{"formula": "[WO2(C7H4O3)(OH)2]²⁻ anion in water", "case": "octahedral, singlet, ligand bound by 1 carboxyl O and 1 phenolic O; ligand, in any protonation state: salicylate", "xc": "B3LYP-D4/C-PCM with 12 explicit outer waters", "average of the W–O(Ar) bond lengths [Å]": 2.064, "mean length of the W–O bonds to the ligand's carboxyl donors [Å]": 2.185, "mean W=O distance [Å]": 1.769, "average W–OH bond length [Å]": 1.974, "number of hydrogen bonds donated to outer-sphere water molecules": 2, "number of hydrogen bonds donated to the solute by outer-shell water molecules": 9}